Calculated properties

When t-ZrO2 (space group P42/nmc) with 6.25% Ge on cation sites and 1.56% uncompensated V_O per O site (fully relaxed, single Zr30Ge2O63 SQS) is calculated with DFT-HSE06 (remark: not checked against measurements), the calculated bandgap (counting any defect levels) is 3.94 eV.

We ran DFT (LDA) on Hf0.5Zr0.5O2 in the antipolar Pbca structure with a cation-site Ge doping level of 6.25% (epitaxial constraint: polar phase (111), biaxial strain +3%, orientation of lowest energy for this phase, 1 SQS, Hf15Zr15Ge2O64) (remark: not checked against measurements) and found that its calculated bandgap (counting any defect levels) is 3.30 eV.

When P21/c HfO2 with 6.25% of the cations replaced by Sc, charge-balanced by O vacancies at 1.56% site concentration (epitaxial constraint: polar phase (111), biaxial strain +1%, orientation of lowest energy for this phase, 1 SQS, Hf30Sc2O63) is calculated with DFT (LDA) (remark: not checked against measurements), the calculated bandgap (counting any defect levels) is 3.53 eV.

When Ca-substituted perovskite SrZrO3 (2 Ca on Sr sites per 8 formula units) (single SQS, zero stress, space group P21/m) is calculated with DFT (LDA) (remark: not checked against measurements), the calculated bandgap is 3.85 eV.

We ran DFT-HSE06 on t-HfO2 (space group P42/nmc) co-doped with 6.25% Al and 3.12% Ce on cation sites plus 1.56% compensating V_O per O site (fully relaxed, single Hf29Al2CeO63 SQS) (remark: not checked against measurements; the tetragonal cell is distorted, and is tetragonal only on average) and found that its calculated bandgap (counting any defect levels) is 4.14 eV.

We ran DD-PBE0 on r2SCAN+rVV10 geometries on rutile TiO2 codoped with 2 Al_Ti and 2 Cl_O per 8 f.u. (most stable ordering identified (Cm), optimized at zero stress) (remark: not checked against measurements) and found that its calculated bandgap is 3.90 eV.

We ran HSE06 on r2SCAN+rVV10 geometries on wurtzite-type Al0.67Sc0.33N with boron substituted on 8.33% of the cation sites (film orientation (0001), biaxial strain -2%, one Al28Sc16B4N48 SQS, switching path: uniform, via layered hexagonal) and found that its calculated bandgap (at the transition state) is 2.65 eV.

Measurements on Ca2SnO4 (Pbam) find a band gap of 5.05 eV. When calcium orthostannate (space group Pbca) is calculated with DD-PBE0 on r2SCAN+rVV10 geometries, the calculated bandgap is 5.62 eV.

We ran HSE06 on r2SCAN+rVV10 geometries on tetragonal (P42/nmc) Hf0.5Zr0.5O2 with Y on 6.25% of the cation sites and compensating vacancies on 1.56% of the O sites (clamped to the polar phase's (111) plane at -1% biaxial strain, in its own lowest orientation, one quasi-random Hf15Zr15Y2O63 cell) (remark: not checked against measurements) and found that its calculated bandgap (counting any defect levels) is 5.83 eV.

When HfO2 in the polar orthorhombic Pca2_1 phase ((011) layer biaxially strained by -1%) is calculated with HSE06 on r2SCAN+rVV10 geometries (remark: not checked against measurements), the calculated bandgap is 6.16 eV.

We ran HSE06 on r2SCAN+rVV10 geometries on wurtzite-type GaN with yttrium substituted on 41.7% of the cation sites (fully relaxed, single Ga28Y20N48 SQS) (remark: this method missed its lab check) and found that its calculated bandgap (counting any defect levels) is 2.91 eV.

We ran DFT (LDA) on B4-type AlN with 16.7% of its cation sites occupied by Y, columnar dopant ordering along the c axis (Al40Y8N48 supercell, zero stress) (remark: the same calculation in HSE06 missed its lab check) and found that its calculated bandgap (counting any defect levels) is 3.23 eV.

We ran r2SCAN+rVV10 on lithium and zirconium co-doped GaN, hexagonal BN-like polymorph with planarity enforced, 2.08% and 4.17% of cation sites respectively (fully relaxed, single Ga45Zr2LiN48 SQS) (remark: the same calculation in HSE06 missed its lab check) and found that its calculated bandgap (counting any defect levels) is 1.80 eV.

We ran r2SCAN+rVV10 on Mg-doped antipolar orthorhombic Pbca ZrO2 with 3.12% Mg on the cation sites and 1.56% charge-compensating O vacancies on the O sites (fully relaxed, single Zr31MgO63 SQS) (remark: not checked against measurements) and found that its calculated bandgap (counting any defect levels) is 4.07 eV.

When wurtzite AlN with 8.33% B on the cation sublattice, the B atoms filling neighboring basal planes in turn (Al44B4N48 supercell, zero stress) is calculated with HSE06 on r2SCAN+rVV10 geometries (remark: this method missed its lab check), the calculated bandgap (counting any defect levels) is 4.97 eV.

When oxygen-deficient brookite TiO2 with 1 O vacancy and 2 Ti-site Er per 8 f.u. (lowest-energy arrangement identified, zero stress, space group P-1) is calculated with HSE06 on r2SCAN+rVV10 geometries (remark: not checked against measurements; the brookite cell is partly reconstructed; the brookite cell's phonons weren't tested; 4f levels left out), the calculated bandgap is 4.27 eV.

We ran r2SCAN+rVV10 on wurtzite Al0.67Sc0.33N alloyed with Zn at 2.08% of the metal sites and O at 2.08% of the non-metal sites (fully relaxed, single Al31Sc16ZnN47O SQS) (remark: the same calculation in HSE06 missed its lab check) and found that its calculated bandgap (counting any defect levels) is 3.56 eV.

When polar orthorhombic (Pca21) ZrO2 with Ti on 6.25% of the cation sites ((111) film at +1% biaxial strain, one quasi-random Zr30Ti2O64 cell) is calculated with r2SCAN+rVV10 (remark: not checked against measurements), the calculated bandgap (counting any defect levels) is 3.43 eV.

We ran DFT-HSE06 on P42/nmc-phase Hf0.5Zr0.5O2 whose cation sites are 6.25% Yb and whose O sites are 1.56% vacant, the vacancies compensating the dopant (fully relaxed, single Hf15Zr15Yb2O63 SQS) (remark: not checked against measurements; 4f levels left out) and found that its calculated bandgap (counting any defect levels) is 5.81 eV.

We ran DD-PBE0 on r2SCAN+rVV10 geometries on perovskite-structured SrZrO3 (film orientation: (110), biaxial strain: 0%, SG: P-1) (remark: not checked against measurements) and found that its calculated bandgap is 5.77 eV.

We ran HSE06 on r2SCAN+rVV10 geometries on polar orthorhombic (Pca21) HfO2 with Sr on 3.12% of the cation sites and compensating vacancies on 1.56% of the O sites ((001) film at -1% biaxial strain, one quasi-random Hf31SrO63 cell, uniform polarization reversal with oxygen crossing the cation planes, through Pbcm) and found that its calculated bandgap (at the transition state) is 4.96 eV.

When cubic rocksalt (B1) GaN with calcium and tantalum substituting 25% and 12.5% of the cations, respectively (fully relaxed, single Ga30Ca12Ta6N48 SQS) is calculated with r2SCAN+rVV10 (remark: the same calculation in HSE06 missed its lab check), the calculated bandgap (counting any defect levels) is 1.73 eV.

We ran DFT-HSE06 on P42/nmc-phase HfO2 whose cation sites are 18.8% Fe and whose O sites are 4.69% vacant, the vacancies compensating the dopant (fully relaxed, single Hf26Fe6O61 SQS) (remark: not checked against measurements; the tetragonal cell is distorted, and is tetragonal only on average) and found that its calculated bandgap (counting any defect levels) is 3.49 eV.

We ran DD-PBE0 on r2SCAN+rVV10 geometries on Al-doped rutile TiO2 with 1 Al replacing Ti and 1 interstitial H per 8 formula units (lowest-energy arrangement considered, (101) film with in-plane lattice parameters fixed to those of SnO2, SG P1) (remark: not checked against measurements; for one orientation of the dopants) and found that its calculated bandgap is 3.77 eV.

When polar orthorhombic (space group No. 29) Hf0.5Zr0.5O2 co-substituted with Y (3.12% of cation sites) and Ga (3.12% of cation sites) plus compensating O-site vacancies (1.56% of O sites) (σ = 0, Hf15Zr15YGaO63 SQS (one configuration), homogeneous P reversal through P4_2/nmc) is calculated with HSE06 on r2SCAN+rVV10 geometries, the calculated bandgap (at the transition state) is 5.31 eV.

We ran r2SCAN+rVV10 on 1L-WSe2 on polar 1L-In2S3 (α-In2Se3 type) (2×2 top layer, 30° interlayer rotation, √3×√3 polar bottom layer strained to fit, its intrinsic dipole pointing to WSe2 above its fourfold side) (remark: not checked against measurements) and found that its calculated bandgap is 1.41 eV.

When the layered Ruddlesden-Popper perovskite Ca3Zr2O7 ((001) film at 0% biaxial strain, space group Cmc21) is calculated with HSE06 on r2SCAN+rVV10 geometries (remark: not checked against measurements), the calculated bandgap is 5.67 eV.

When hexagonal AlN (layered, basal planes fixed flat) with site occupancies of 2.08% Mg (cation) and 2.08% O (anion) (fully relaxed, single Al47MgN47O SQS) is calculated with HSE06 on r2SCAN+rVV10 geometries (remark: this method missed its lab check), the calculated bandgap (counting any defect levels) is 4.70 eV.

When monoclinic (P21/c) HfO2 with Al on 12.5% of the cation sites and Ta on 12.5% of the cation sites (stress-free, one quasi-random Hf24Al4Ta4O64 cell) is calculated with HSE06 on r2SCAN+rVV10 geometries (remark: not checked against measurements), the calculated bandgap (counting any defect levels) is 5.01 eV.

We ran HSE06 on r2SCAN+rVV10 geometries on non-polar orthorhombic (Pbcn) HfO2 with Ce on 12.5% of the cation sites (stress-free, one quasi-random Hf28Ce4O64 cell) (remark: not checked against measurements) and found that its calculated bandgap (counting any defect levels) is 4.00 eV.

When ZrO2:Sc (Pca2₁, 6.25% cation-site substitution, 1.56% of O sites vacant for charge balance) ((111)-oriented film at +1% epitaxial strain, biaxial, one Zr30Sc2O63 special quasirandom structure, uniform switching through the Pbcm phase, oxygen ions passing through the cation planes) is calculated with HSE06 on r2SCAN+rVV10 geometries, the calculated bandgap (at the transition state) is 4.81 eV.

When Mg-substituted ZnO in the layered hexagonal phase, kept flat, with Mg at 41.7% cation-site occupancy (fully relaxed, single Zn28Mg20O48 SQS) is calculated with DFT (LDA) (remark: the same calculation in HSE06 missed its lab check), the calculated bandgap (counting any defect levels) is 1.64 eV.